DFT results

formula, symmetry, case, functional, remark, highest filled level above the bulk valence band (with a bulk gap of 1.85 eV) [eV]
GaP, F-43m, "perfect screw dislocation, Burgers vector 1/2⟨110⟩, line along ⟨110⟩, lowest core structure found, dipole array with cores 19 Å apart", r²SCAN, the same calculation in HSE06 missed its lab check, 0.13